First-principles data

[HSE06 on r2SCAN+rVV10 geometries] polar Pca2₁ phase of Hf₀.₅Zr₀.₅O₂ with 6.25 cat.% Y and compensating vacancies on 1.56% of O sites, zero stress, single Hf₁₅Zr₁₅Y₂O₆₃ SQS, lowest-energy unconstrained switching path found, 32 f.u. reversed: computed energy gap (at the transition state) = 5.34 eV
[HSE06 on r2SCAN+rVV10 geometries] monoclinic (P21/c) ZrO2 with La on 6.25% of the cation sites and compensating vacancies on 1.56% of the O sites, clamped to the polar phase's (111) plane at -3% biaxial strain, in its own lowest orientation, one quasi-random Zr30La2O63 cell (remark: not checked against measurements): computed energy gap (counting any defect levels) = 4.89 eV
[r²SCAN] P21/c monoclinic phase of Hf₀.₅Zr₀.₅O₂ with Si dopants occupying 6.25% of cation sites, fully relaxed Hf₁₅Zr₁₅Si₂O₆₄ supercell, one special quasi-random structure (remark: not checked against measurements): computed energy gap (counting any defect levels) = 4.47 eV
[LDA] strontium-doped HfO₂, antipolar orthorhombic phase (Pbca), 3.12% of cation sites doped, 1.56% of oxygen sites vacant as compensation, on a (001) polar-phase template at +1% epitaxial strain, in its own energetically favored orientation, one Hf₃₁SrO₆₃ quasirandom configuration (remark: not checked against measurements): computed energy gap (counting any defect levels) = 4.06 eV
[HSE06 on r2SCAN+rVV10 geometries] Al-doped anatase TiO₂ with 2 Al substituting for Ti and 1 oxygen vacancy per 8 formula units, lowest arrangement found, (001) film at +2% biaxial strain, space group P-1 (remark: not checked against measurements): computed energy gap = 4.44 eV
[HSE06] wurtzite GaN with Ca on 4.17% of the cation sites and Ta on 2.08% of the cation sites, stress-free, one quasi-random Ga45Ca2TaN48 cell (remark: this method missed its lab check): computed energy gap (counting any defect levels) = 3.06 eV
[r2SCAN+rVV10] orthorhombic HfO₂ (space group Pbca, antipolar), ε_xx = ε_yy = -3% referred to the polar phase's (111) plane, this phase's own lowest-energy orientation (remark: not checked against measurements): computed energy gap = 4.91 eV
[HSE06 on r2SCAN+rVV10 geometries] wurtzite GaN with Sc on 8.33% of the cation sites, (0001) film at 0% biaxial strain, one quasi-random Ga44Sc4N48 cell, lowest unconstrained path found for polarization reversal in 48 formula units: computed energy gap (at the transition state) = 3.25 eV
[r2SCAN+rVV10] 180° domain wall parallel to (112̄0) in AlP (wurtzite, P6_3mc), IDB with armchair geometry (remark: not checked against measurements; small changes of the gap are unreliable): computed energy gap (of a single domain, on the supercell's k-mesh) = 2.46 eV, computed energy gap (with the walls, on the supercell's k-mesh) = 2.46 eV, ΔE_VBM relative to a single domain = 0.01 eV, conduction band edge relative to a single domain's = 0.01 eV
[HSE06 on r2SCAN+rVV10 geometries] wurtzite AlN with Zn on 8.33% of the cation sites and O on 8.33% of the anion sites, stress-free, one quasi-random Al44Zn4N44O4 cell, lowest unconstrained path found for polarization reversal in 48 formula units: computed energy gap (at the transition state) = 4.61 eV
[HSE06 on r2SCAN+rVV10 geometries] layered Ruddlesden-Popper perovskite Ca₃Ti₂O₇, (001) film at -2% biaxial strain, space group Cmc21 (remark: not checked against measurements): computed energy gap = 4.16 eV
[HSE06 on r2SCAN+rVV10 geometries] TiO₂:Al,Li (rutile, 2 Al_Ti + 2 Li_i in 8 f.u.), lowest-energy configuration found, zero stress, space group C2 (remark: not checked against measurements): computed energy gap = 3.95 eV
[HSE06 on r2SCAN+rVV10 geometries] Ga₀.₇₅Sc₀.₂₅N (wurtzite), Al content 50% of cation sites, zero stress, single Al₂₄Sc₁₂Ga₁₂N₄₈ SQS, homogeneous polarization switching via the nonpolar h-BN-like phase: computed energy gap (at the transition state) = 3.29 eV
[HSE06] tetragonal (P42/nmc) HfO2 with Lu on 18.8% of the cation sites and compensating vacancies on 4.69% of the O sites, stress-free, one quasi-random Hf26Lu6O61 cell (remark: not checked against measurements; the tetragonal cell is distorted, and is tetragonal only on average; nearer to cubic than to tetragonal): computed energy gap (counting any defect levels) = 5.89 eV
[HSE06 on r2SCAN+rVV10 geometries] polar Pca2₁ phase of ZrO₂ with 6.25 cat.% Ni and compensating vacancies on 3.12% of O sites, zero stress, single Zr₃₀Ni₂O₆₂ SQS, lowest-energy unconstrained switching path found, 32 f.u. reversed: computed energy gap (at the transition state) = 4.41 eV
[PBEsol] layered hexagonal (held flat) AlN with Y on 16.7% of the cation sites, clamped to the wurtzite phase's (0001) plane at -3% biaxial strain, one quasi-random Al40Y8N48 cell (remark: the same calculation in HSE06 missed its lab check): computed energy gap (counting any defect levels) = 1.80 eV